Compound	Symmetry	Method	Remark	Result
Li9Na2RbSi12O30	C2/m	r²SCAN+rVV10	-	E_hull (compound itself excluded from the hull) 33 meV atom⁻¹
In2CaS4	Cccm	r²SCAN+rVV10	-	E_hull (compound itself excluded from the hull) 44 meV atom⁻¹
Ti7S8	Amm2	PBEsol	-	E_hull (compound itself excluded from the hull) 80 meV atom⁻¹; density of states at the Fermi energy 0.15 per eV per atom
Ni4VW3O16	P2	r2SCAN	-	E_hull (compound itself excluded from the hull) 31 meV atom⁻¹
BiPtBa	P2_13	r2SCAN	with spin-orbit coupling	E_hull (compound itself excluded from the hull) 56 meV atom⁻¹
Zr19C16As4	C2/m	r2SCAN	-	E_hull (compound itself excluded from the hull) 50 meV atom⁻¹; density of states at the Fermi energy 0.27 per eV per atom
LiF	Pnma	r2SCAN	-	E_hull (compound itself excluded from the hull) 70 meV atom⁻¹
Hf5Ba3O13	Pmma	r2SCAN	-	E_hull (compound itself excluded from the hull) 48 meV atom⁻¹